Calculations on La3Pt2NiSn3 (space group P-62m, No. 189) with r²SCAN+rVV10 yield a N(E) within ~0.2 eV of EF of 0.341 states/eV per atom.
Calculations on a slab model of the (10-10) surface of Mg3Y3Ir2Au (about 13 Å thick (on the ordered crystal's own axes), with La for the outermost Y) with r²SCAN yield a N(E) within ~0.2 eV of EF of 0.597 states/eV per atom.
With v2-sregTM, we obtain for a (110)-oriented MgZr2Rh surface (space group P4mm, No. 99) (4.6 Å film) (remark: doubtful) a N(E) within ~0.2 eV of EF of 0.909 states/eV per atom.
Calculations on NbZnGa (space group P4/nmm) with PBEsol yield a N(E) within ~0.2 eV of EF of 0.230 states/eV per atom.